Calculated properties

We ran DFT (r2SCAN) on a Ga atom (with a share of the trapped electrons; neighbours O at 1.91, 1.93 and 1.94 Å; nearest metal Zn at 2.37 Å; 4.08 Å from the defect) at an O vacancy holding one H (charge -1; as H on metal; the missing O was bonded to 2 Ga and 2 Zn; nearest metals Ga at 1.6 Å, Ga at 2.1 Å, Zn at 2.4 Å, Zn at 3.3 Å and Zn at 3.4 Å) in amorphous gallium zinc oxide with an atomic Ga:Zn ratio of 2:1 (remark: not checked against measurements; a learned potential made the glass; metals trap two of the electrons; includes a lasting rearrangement of the glass; without the cell's charged background, about 0.2 eV higher per unit of positive charge; with the core hole its sign may differ) and found that its Ga 1s binding energy shift without final-state effects, relative to the Ga average in the defect-free film is -0.53 eV and its initial-state chemical shift of the Ga 1s XPS binding energy from the same atom's defect-free value is -0.83 eV.
When a Ga atom (bonded to 4 O; 3.58 Å from the defect) (the higher in shift of 2 such) at an O vacancy (charge +2; the missing O was bonded to 2 Ga and 2 Zn; nearest metals Ga at 2.0 Å, Zn at 2.4 Å, Ga at 2.8 Å, Zn at 2.9 Å and Zn at 3.3 Å) in amorphous In-Ga-Zn-O (In:Ga:Zn = 1:4:1) is calculated with DFT (r2SCAN) (remark: not checked against measurements; a learned potential made the glass; without the cell's charged background, about 0.2 eV higher per unit of positive charge; with the core hole its sign may differ), the Ga 1s binding energy shift without final-state effects, relative to the Ga average in the defect-free film is 0.36 eV and the initial-state chemical shift of the Ga 1s XPS binding energy from the same atom's defect-free value is 0.36 eV.